Calculated properties

When Ru(C2H5)Cl3 adsorbed on RuAl(110) exposing both Al and Ru atoms is calculated with rev-vdW-DF2, the net atoms-in-molecules (AIM) charge of the adsorbate is -1.41 e, the Δφ on adsorption at 1.01 nm² per adsorbate is 0.06 eV and the top harmonic vibrational frequency of the adsorbed species is 3001 cm^-1.
When dissociation of adsorbed NiCl2 into adsorbed NiCl and adsorbed Cl on Ni-terminated δ-Ni2Si(100), axes ordered b < a < c, at a N(CH3)2 precoverage of 3.8 nm⁻² (supercell area of 1.05 nm²) is calculated with RPBE//rev-vdW-DF2 (remark: the surface itself rearranges; the layer rearranges into a higher form than its reference, and a lower one may exist), the transition-state energy relative to the adsorbed reactant is 0.03 eV, the transition-state energy relative to the gas-phase reactant is -1.07 eV and the ΔETS relative to the clean surface (gas-phase reference for both) is 1.45 eV.
We ran LAK on r2SCAN geometries on an H atom (neighbours Ga at 1.54 Å (which has 3 O), Ga at 2.15 Å (5 O); nearest O at 2.35 and 2.38 Å) at interstitial H (charge -1; as H on metal; nearest metals Ga at 1.5 Å, Ga at 2.2 Å, Ga at 2.7 Å, Ga at 2.8 Å and Ga at 2.9 Å) in glassy Ga2O3 (remark: such values missed their lab check, which had only other elements; a learned potential made the glass; usually not the lowest form at this charge) and found that its electric quadrupole coupling constant C_Q of the ²H nucleus is 0.088 MHz and its ηQ is 0.11.
When a native C interstitial next to a C-on-Si antisite in 4H-SiC (charge-state-specific ground-state geometry) is calculated with DD-r2SCAN (remark: not checked against measurements), the minimum eigenvalue of the elastic dipole tensor P(q = +2), electron chemical potential at the VBM (positive for a defect that expands the host) is -10.7 eV, the P2 (principal elastic dipole components ordered P1 ≤ P2 ≤ P3, positive = expansive), q = +2, EF = E_VBM is -9.3 eV and the maximum eigenvalue of the elastic dipole tensor Pij for q = +2 and EF = E_VBM (positive = expansive) is 21.7 eV.
We ran HSE06 on r2SCAN geometries on Mn-doped 3C-SiC (F-43m) with 3.12% of the Si sites substituted (1.5×10²¹ cm⁻³) (neutral dopants arranged periodically, fixed undoped r2SCAN cell, without spin-orbit interaction) (remark: not checked against measurements) and found that its shift of the lowest majority-spin VBM-derived level upon doping is -0.188 eV, its spectral weight of the lowest level of the split valence band edge (majority spin) is 81 %, its ΔE_VBM (doped − undoped, 2nd-lowest sublevel, maj. spin) is 1.693 eV and its spectral weight of the second-lowest majority-spin level derived from the valence-band edge is 11 %.
We ran r2SCAN on HSE06 geometries on a Sn atom occupying an In lattice site next to a C atom occupying an O lattice site in bixbyite In2O3 (charge 0, spin 1/2, on the In site with 6 O at a mean 2.18 Å, about C1 symmetry, nucleus: O with 4 In at 2.16 to 2.21 Å, 2.91 Å from the atom with the most spin) (remark: in a test radical the isotropic part was over 25% off the all-electron value) and found that its isotropic hyperfine interaction with the oxygen-17 nucleus is -23.2 MHz and its anisotropic part b of the ¹⁷O hyperfine interaction (A∥ = a_iso + 2b) is -7.75 MHz.
When interstitial H near the interface of Al2O3 on cation-terminated In0.5Ga0.5As(001) (0.4 Å into the amorphous Al2O3 from interface 1, the upper cation-terminated (001) face of In0.5Ga0.5As against Al2O3, bonded to 1 O at charge +1, bonded to 1 In at charge -1) is calculated with TASK (remark: one site in one model; one charge is only metastable; the H stays a proton, with its electrons on the stack's own atoms; a charge may be bound only by the small cell; the same calculation in HSE06 missed its lab check), the trap energy ET − EV for the +1/0 transition, with respect to the In0.5Ga0.5As valence band is 1.33 eV.
We ran DFT-LDA on lanthanum-doped ZrO2, antipolar orthorhombic phase (Pbca), 6.25% of cation sites doped, 1.56% of oxygen sites vacant as compensation (epitaxially strained to the (111) plane of the polar phase at -2% biaxial strain, in its own lowest-energy orientation, single Zr30La2O63 SQS) (remark: not checked against measurements) and found that its calculated Eg (counting any defect levels) is 3.33 eV.
We ran r2SCAN meta-GGA on Ru in an interstitial position in ZB GaAs (total magnetization (μB): 0 for q = +2, 1 for q = +1) (remark: the carrier changes its orbital on the way; such barriers missed their lab check, and real ones can be far lower) and found that its Marcus barrier for electron capture in charge state +2 is 0.78 eV, its classical thermal barrier for hole capture from the 1D configuration-coordinate model, starting charge state +1 is 0.00 eV and its nonradiative hole capture barrier in the Marcus approximation, charge state +1 before capture is 0.00 eV.
When the reaction 5 MoO2Cl2(g) + 31/2 SiH3N(CH3)2(g) → Mo5Si3(s) + 5/2 SiCl4(g) + 31/2 CH3NCH2(g) + 10 SiO(g) + 31 H2(g) is calculated with r2SCAN+rVV10//rev-vdW-DF2 (remark: this method missed its lab check, putting depositions too far uphill), the ΔE_elec of reaction is 32.35 eV, the Gibbs free energy of reaction at 200 °C and 1 bar partial pressure of each gas is 5.39 eV, the Gibbs free energy of reaction at 300 °C and 1 bar partial pressure of each gas is 0.60 eV and the Gibbs free energy of reaction at 400 °C and 1 bar partial pressure of each gas is -4.22 eV.
When an O atom (neighbours Ga at 1.89 Å (which has 4 O), Ga at 1.89 Å (3 O), Zn at 1.97 Å (4 O); 3.04 Å from the defect) at an O vacancy (charge +1; the missing O was bonded to 2 Ga and 1 Zn; nearest metals Ga at 1.8 Å, Zn at 1.9 Å, Ga at 2.2 Å, Ga at 2.7 Å and Zn at 3.3 Å) in non-crystalline Ga-Zn oxide of metal composition Ga:Zn = 2:1 is calculated with HSE06 on r2SCAN geometries (remark: a learned potential made the glass; this form is never the stable one in HSE06), the s-orbital spin population in the atom's PAW sphere is 0.005 electrons and the on-site p spin magnetisation within the PAW radius is 0.048 electrons.
We ran HSE06 hybrid DFT on Mo in an interstitial position in tetragonal GeO2 (remark: a lower state may be missing; less sure for a partly filled d or f shell; a charge may not be stable; an unsure finite-size correction; the host's gap may be too narrow; this method missed its lab check) and found that its (5+/6+) transition level above the valence band is 0.28 eV and its (5+/6+) transition level below the conduction band is 3.49 eV.
When the reaction H* + H* → H2(g) (recombinative desorption) at two bonded surface atoms (C-H and C-H) on H/diamond(110) (1.07 nm² supercell) is calculated with rev-vdW-DF2//r2SCAN+rVV10 (remark: r2SCAN+rVV10 missed its lab check on barriers; a spin crossing wasn't calculated; its electronic state is in doubt; the saddle may be that of another motion), the activation energy Ea is 4.17 eV and the reverse activation barrier measured from the adsorbed final state is 0.98 eV.
We ran HSE06 ΔSCF on r2SCAN geometries on a Ga atom (with a share of the trapped electrons; neighbours O at 1.88, 1.90 and 1.91 Å; nearest metal Ga at 2.38 Å; 2.33 Å from the defect) at interstitial H (charge -1; as a hydroxyl; nearest metals Ga at 2.1 Å, Ga at 2.3 Å, In at 2.4 Å, Zn at 2.7 Å and Zn at 3.2 Å) in amorphous In-Ga-Zn oxide (In:Ga:Zn = 2:3:1) (remark: not checked against measurements; a learned potential made the glass; the structure isn't a minimum in HSE06; metals trap two of the electrons, and in HSE06 such forms are almost never as stable as charge +1; without the cell's charged background, about 0.2 eV higher per unit of positive charge) and found that its Ga 2p core-level binding energy shift relative to the Ga average in the defect-free film is -0.88 eV.
We ran r2SCAN meta-GGA on an O atom (bonded to 4 Zn; 3.28 Å from the defect) at an O vacancy holding one H (charge +1; as H on metal; the missing O was bonded to 1 Ga and 2 Zn; nearest metals Ga at 1.8 Å, Zn at 1.9 Å, Zn at 2.4 Å, Zn at 3.3 Å and Zn at 3.6 Å) in non-crystalline Ga-Zn oxide of metal composition Ga:Zn = 1:5 (remark: not checked against measurements; a learned potential made the glass; without the cell's charged background, about 0.2 eV higher per unit of positive charge; with the core hole its sign may differ) and found that its initial-state O 1s core-level binding energy shift relative to the O average in the defect-free film is -0.02 eV and its defect-induced initial-state shift in the O 1s binding energy of the same atom is 0.22 eV.
We ran PBE0-D3(BJ) on r2SCAN+rVV10 geometries on the reaction Si-O + H2 → Si-H + H-O of one molecule with one Si-O bond in compacted amorphous SiO2 (representative scissile bond of 1.63 Å, attacked Si center 4-fold coordinated by O, departing O 2-fold by Si with a bond angle of 131°) (remark: the same calculation in r2SCAN+rVV10 missed its lab check on reaction energies; the glass is a bond-switching model) and found that its E(product) − E(empty glass) − E(free molecule) is 1.70 eV.